Calculated properties

| Crystal | System | Functional | Remark | Result |
|---|---|---|---|---|
| Au at the Cu(111)/α-quartz SiO$_{2}$(0001) coincidence interface with O-terminated SiO$_{2}$ | 1 solute per 0.66 nm², 4:1 surface unit cell match, twist angle 0°, SiO$_{2}$ strain 2.8% and 2.8% | DFT-PBEsol | the same calculation in r2SCAN missed its lab check; an idealized interface, with no sites tried inside the SiO2; the conductor would break within itself first; the bare oxygen-rich face may have a lower form | Rice-Wang change in the work of separation per solute atom (negative if embrittling) (solute on the Cu fracture surface) -0.37 eV |
| F at the Σ27(115)[1$\bar{1}$0] STGB in fcc Cu | one impurity atom per 1.00 nm² | RPBE | only its sign in r2SCAN was checked against measurements | Rice-Wang change in the work of separation per solute atom (negative if embrittling) (solute left where the cleavage finds it) -1.73 eV |
| Mo substituting on the Al site at the (211) twin interface in the θ phase CuAl$_{2}$ | one impurity atom per 0.74 nm² | RPBE | not checked against measurements | Rice-Wang change in the work of separation per solute atom (negative if embrittling) (solute at its most stable site on either fracture surface) 0.62 eV |
| (100) twin boundary in monoclinic HfO$_{2}$ with Si substituted on a Hf site | charge 0, GB area of 1.10 nm² per solute atom | DFT-HSE06 | not checked against measurements | Rice-Wang change in the work of separation per solute atom (negative if embrittling) (solute left where the cleavage finds it) -0.31 eV |
| P at the coherent interface of Cu(111) with two sheets of h-BN | one solute atom per 0.66 nm², matched at 1:1 surface cells, rotated by 0°, BN strained by 0.7% and 0.7% | RPBE+D4 | the same calculation in r2SCAN missed its lab check; an idealized interface, with no sites tried inside the BN; includes a transfer of charge that parted faces wouldn't have | Rice-Wang change in the work of separation per solute atom (negative if embrittling) (solute on the BN fracture surface) 4.96 eV |
| Sc at the Σ5 (001) twist grain boundary in bcc Mo | one impurity atom per 0.99 nm² | RPBE | only its sign in r2SCAN was checked against measurements | Rice-Wang change in the work of separation per solute atom (negative if embrittling) (solute at its most stable site on either fracture surface) -1.11 eV |
| ruthenium substituting for nickel at the coincidence interface of NiAl(110) with N-terminated wurtzite-type AlN(000$\bar{1}$) | 1 solute per 0.93 nm², 8:11 surface unit cell match, twist angle 12.4°, AlN strain 3.7% and -2.7% | DFT-PBEsol | the same calculation in r2SCAN missed its lab check; an idealized interface, with no sites tried inside the AlN; the conductor would break within itself first | Rice-Wang change in the work of separation per solute atom (negative if embrittling) (solute on the NiAl fracture surface) 0.24 eV |
| Sb substituting for Si at the coincidence interface of Si-terminated CoSi$_{2}$(111) with two sheets of graphene | area per solute 1.10 nm², commensurate at 3:7 surface cells, twist angle of 10.9°, in-plane strains of 0.1% and 0.1% in the graphene | rev-vdW-DF2 | the same calculation in r2SCAN missed its lab check; an idealized interface, with no sites tried inside the graphene | Rice-Wang change in the work of separation per solute atom (negative if embrittling) (solute on the graphene fracture surface) 4.51 eV |
| Ni at the coincidence interface of Mo(110) with N-terminated WC-type TaN(0001) | one solute atom per 1.05 nm², matched at 15:14 surface cells, rotated by 0.4°, TaN strained by 1.4% and -0.7% | RPBE | the same calculation in r2SCAN missed its lab check; an idealized interface, with no sites tried inside the TaN; the fracture surfaces are metastable | Rice-Wang change in the work of separation per solute atom (negative if embrittling) (solute on the TaN fracture surface) -0.07 eV |
| Ti substituting for Al at the coincidence interface of Al3Sc(111) with N-terminated TiN(111) | one solute atom per 0.87 nm², matched at 1:4 surface cells, rotated by 0°, TiN strained by -3.4% and -3.4% | DFT-PBEsol | the same calculation in r2SCAN missed its lab check; an idealized interface, with no sites tried inside the TiN; the conductor would break within itself first | Rice-Wang change in the work of separation per solute atom (negative if embrittling) (solute on the TiN fracture surface) -2.64 eV |
| Ni at the (11$\bar{2}$3)[1$\bar{1}$00] symmetric tilt grain boundary of hcp Ru | one impurity atom per 0.83 nm² | RPBE | only its sign in r2SCAN was checked against measurements | Rice-Wang change in the work of separation per solute atom (negative if embrittling) (solute left where the cleavage finds it) -0.42 eV |
| B on an interstitial site of the Si-terminated NiSi$_{2}$(111) / N-terminated TiN(111) coincidence interface | 1 solute per 0.88 nm², 7:12 surface unit cell match, twist angle 10.9°, TiN strain -2.8% and -2.8% | DFT-r2SCAN | this method missed its lab check; an idealized interface, with no sites tried inside the TiN; the conductor would break within itself first; the fracture surfaces are metastable | Rice-Wang change in the work of separation per solute atom (negative if embrittling) (solute on the NiSi2 fracture surface) 0.59 eV; change in the work of separation per area (solute on the NiSi2 fracture surface) 0.11 J/m² |
| V at the coincidence interface between Ru(0001) and β-Si$_{3}$N$_{4}$(0001) | 1 solute per 1.58 nm², 25:3 surface unit cell match, twist angle 30°, Si$_{3}$N$_{4}$ strain 2.6% and 2.6% | DFT-PBEsol | the same calculation in r2SCAN missed its lab check; an idealized interface, with no sites tried inside the Si3N4; the fracture surfaces are metastable; includes a transfer of charge that parted faces wouldn't have | Rice-Wang change in the work of separation per solute atom (negative if embrittling) (solute on the Si3N4 fracture surface) 0.84 eV |
| W replacing Al at the Σ11(113)[1$\bar{1}$0] symmetric tilt GB of L1_2-Al$_{3}$Sc | one impurity atom per 1.11 nm² | DFT-PBEsol | not checked against measurements | Rice-Wang change in the work of separation per solute atom (negative if embrittling) (solute left where the cleavage finds it) 0.94 eV |
| Nb substituting for Al at the Σ5 (310)[001] symmetric tilt grain boundary in CsCl-type RhAl | one solute atom per 0.84 nm² | DFT-r2SCAN | not checked against measurements | Rice-Wang change in the work of separation per solute atom (negative if embrittling) (solute left where the cleavage finds it) 0.46 eV; change in the work of separation per area (solute left where the cleavage finds it) 0.09 J/m²; free-surface segregation energy from a substitutional site in bulk RhAl (negative if bound) (solute left where the cleavage finds it) -0.68 eV |
| boron at the Σ19 (116)[1$\bar{1}$0] symmetric tilt boundary of body-centered cubic W | one impurity atom per 0.62 nm² | DFT-PBEsol | only its sign in r2SCAN was checked against measurements | Rice-Wang change in the work of separation per solute atom (negative if embrittling) (solute at its most stable site on either fracture surface) 0.15 eV |
| F-doped Cu(111)/bilayer graphene coincidence interface | area per solute 0.66 nm², commensurate at 12:13 surface cells, twist angle of 16.1°, in-plane strains of -1.5% and -1.5% in the graphene | RPBE+D4 | the same calculation in r2SCAN missed its lab check; an idealized interface, with no sites tried inside the graphene | Rice-Wang change in the work of separation per solute atom (negative if embrittling) (solute on the Cu fracture surface) -0.72 eV |
| Mn substituting for Ru at the coincidence interface of RuAl(110) with O-terminated α-quartz SiO2(0001) | one solute atom per 1.26 nm², matched at 10:6 surface cells, rotated by 0°, SiO2 strained by 1.1% and -1% | RPBE | the same calculation in r2SCAN missed its lab check; an idealized interface, with no sites tried inside the SiO2; the partner has distorted; the host has moments that may be an artifact; the interface was relaxed in a higher electronic state; the conductor would break within itself first; the fracture surfaces are metastable; the bare oxygen-rich face may have a lower form | Rice-Wang change in the work of separation per solute atom (negative if embrittling) (solute on the RuAl fracture surface) 0.49 eV |
| Nb at the Σ5 (001) twist grain boundary in fcc Rh | one impurity atom per 0.72 nm² | DFT-r2SCAN | only its sign was checked against measurements | Rice-Wang change in the work of separation per solute atom (negative if embrittling) (solute at its most stable site on either fracture surface) -0.23 eV; change in the work of separation per area (solute at its most stable site on either fracture surface) -0.05 J/m² |
| Au(Al) Σ11 (113)/[1$\bar{1}$0] symmetric tilt grain boundary, fcc Au host with Al at the boundary | one impurity atom per 0.71 nm² | RPBE | only its sign in r2SCAN was checked against measurements; a lower, rearranged form isn't counted | Rice-Wang change in the work of separation per solute atom (negative if embrittling) (solute left where the cleavage finds it) 0.65 eV |
| Ta at the metal/ceramic-type coincidence boundary joining Rh(111) to the Si-terminated (111) face of 3C-SiC | 1 solute per 0.75 nm², 4:3 surface unit cell match, twist angle 30°, SiC strain 0.7% and 0.7% | DFT-PBEsol | the same calculation in r2SCAN missed its lab check; an idealized interface, with no sites tried inside the SiC; the conductor would break within itself first; includes a transfer of charge that parted faces wouldn't have | Rice-Wang change in the work of separation per solute atom (negative if embrittling) (solute on the SiC fracture surface) 3.62 eV |
| Sn at the Σ3 symmetric tilt boundary with (112) boundary plane and [1$\bar{1}$0] tilt axis in fcc Ir | one impurity atom per 0.72 nm² | DFT-r2SCAN | only its sign was checked against measurements | Rice-Wang change in the work of separation per solute atom (negative if embrittling) (solute left where the cleavage finds it) -2.23 eV; change in the work of separation per area (solute left where the cleavage finds it) -0.49 J/m² |
| fluorine at the coincidence-lattice interface between the (0001) face of Ru and the (001) face of TiN | 1 solute per 1.01 nm², 16:11 surface unit cell match, twist angle 4.3°, TiN strain 3.1% and -0.2% | DFT-r2SCAN | this method missed its lab check; an idealized interface, with no sites tried inside the TiN | Rice-Wang change in the work of separation per solute atom (negative if embrittling) (solute on the TiN fracture surface) -2.69 eV; change in the work of separation per area (solute on the TiN fracture surface) -0.43 J/m² |
| Ti at the coincidence boundary between Cu (111) and hexagonal wurtzite AlN (0001) terminated by Al | 1 solute per 0.72 nm², 13:9 surface unit cell match, twist angle 13.9°, AlN strain -2.2% and -2.2% | DFT-r2SCAN | this method missed its lab check; an idealized interface, with no sites tried inside the AlN; the conductor would break within itself first; includes a transfer of charge that parted faces wouldn't have | Rice-Wang change in the work of separation per solute atom (negative if embrittling) (solute on the AlN fracture surface) 1.57 eV; change in the work of separation per area (solute on the AlN fracture surface) 0.35 J/m² |